Q: What does ωB97X-D3(BJ) give for gaseous GeHI⁺ (doublet, cation of: iodogermylene)?
A: The internuclear separation R(Ge–H) is 1.560 Å, the internuclear separation R(Ge–I) is 2.379 Å and the ∠H–Ge–I is 117 degrees.